Simulation summary

[r2SCAN ΔSCF on r2SCAN+rVV10 geometries] pristine AlN(10-10), surface Al atom (bonded to 3 N, and to C of the adsorbate; level with the adsorbate-free surface's top heavy atom; one of 2 alike) beside adsorbed Pt(MeCp)Me3 (with a ligand detached from its metal), 1.08 nm⁻² coverage (remark: its lab check passed, but had no case like this; partly dissociated, with a bond stretched by over 18%): ΔBE(Al 2p3/2) vs. the substrate peak = 0.00 eV, ΔBE_initial(Al 2p3/2) vs. substrate peak = 0.13 eV, screening component of the substrate-referenced aluminum 2p3/2 binding-energy shift = -0.13 eV
[PBEsol ΔSCF on r2SCAN+rVV10 geometries] bare, unpassivated amorphous Al2O3, surface Al atom (bonded to 3 O, and to N of the adsorbate; 0.1 Å below the adsorbate-free surface's top heavy atom) beside intact adsorbed SiMe3(NMe2), 0.90 nm⁻² coverage (remark: its lab check passed, but had no case like this; one small patch, and a learned potential made the glass; at best metastable, as a reacted form is lower): ΔBE(Al 2p3/2) vs. the substrate peak = -0.91 eV
[RPBE ΔSCF on r2SCAN+rVV10 geometries] bare CoSi2(111) slab whose topmost trilayer is Si–Co–Si, Al atom (bonded to 3 N, and to Co of the surface) of intact adsorbed Al(NMe2)3, 0.91 nm⁻² coverage (remark: not checked against measurements): core-level Al 2p3/2 binding-energy shift (relative to Al bonded to 3 N in gaseous Al(NMe2)3, after adding the adsorbate-free surface's work function) = -0.29 eV
[HSE06 ΔSCF on r2SCAN+rVV10 geometries] Si(100)-(2×1), with one Cl on each dimer atom, Al atom (in CH4Al; bonded to H and C, and to 2 Cl of the surface) of reacted AlHMe2 (split into CH4AlCl (with Cl from the slab, on Cl) and CH3 (on Si)), coverage 0.85 per nm² (remark: not checked against measurements; other products may be lower): core-level Al 2p3/2 binding-energy shift (relative to Al bonded to H and 2 C in gaseous AlHMe2) = -0.91 eV
[PBEsol ΔSCF on r2SCAN+rVV10 geometries] pristine NiAl(110), surface Al atom (bonded to 6 Ni and 4 Al, and to Mg of the adsorbate; 0.1 Å below the adsorbate-free surface's top heavy atom) beside adsorbed MgCp2 (with a ligand detached from its metal), 1.08 nm⁻² coverage (remark: its lab check passed, but had no case like this; partly dissociated, with a bond stretched by over 18%): ΔBE(Al 2p3/2) vs. the substrate peak = -0.08 eV
[HSE06 ΔSCF on r2SCAN+rVV10 geometries] amorphous InGaZnO4 with 6.9 OH groups/nm², Al atom (in AlCl; bonded to Cl, and to 3 O of the surface) of the adsorbed product of the step O-H* + O-AlMeCl* → (O)2AlCl* + CH4 (earlier: AlMe2Cl monomer binds at O-H and loses Me as CH4), 0.86 nm⁻² coverage (remark: not checked against measurements; one small patch, and a learned potential made the glass; the surface is metastable, as it has a lower form; the product may have lower forms): Al 2p3/2 binding energy shift relative to Al bonded to 2 C and Cl in gas-phase AlMe2Cl = -2.10 eV
[r2SCAN ΔSCF on r2SCAN+rVV10 geometries] Ir(111) surface with a 1/4 ML (2×2) oxygen overlayer in fcc hollow sites, Al atom (bonded to 3 N, and to O of the surface) of intact adsorbed Al(NMe2)3, 0.98 nm⁻² coverage (remark: not checked against measurements): core-level Al 2p3/2 binding-energy shift (relative to Al bonded to 3 N in gaseous Al(NMe2)3, after adding the adsorbate-free surface's work function) = 0.21 eV, initial-state part of the Al 2p3/2 shift (relative to Al bonded to 3 N in gaseous Al(NMe2)3, after adding the adsorbate-free surface's work function) = 2.21 eV, final-state (screening) part of the Al 2p3/2 shift (relative to Al bonded to 3 N in gaseous Al(NMe2)3, after adding the adsorbate-free surface's work function) = -2.00 eV
[PBEsol ΔSCF on r2SCAN+rVV10 geometries] W(110), with half a layer of O in threefold hollows (2×1), Al atom (in C2H6Al; bonded to 2 C, and to 2 O of the surface) of the adsorbed product of the step AlMe3 → AlMe2* + Me*, coverage 0.88 per nm² (remark: not checked against measurements; the product may have lower forms): core-level Al 2p3/2 binding-energy shift (relative to Al bonded to 3 C in gaseous AlMe3, after adding the adsorbate-free surface's work function) = -0.92 eV